Computed values

Task: estimate the DD-PBE0 on HSE06 geometries result for the Hf_i defect in Si (charge +1, spin 3/2, about Td symmetry, nucleus: Si with 4 Si at 2.34 to 2.36 Å, 4.54 Å from the atom with the most spin, mean of 12 alike).
Answer: net unpaired spin inside the atomic Voronoi polyhedron 0.016 electrons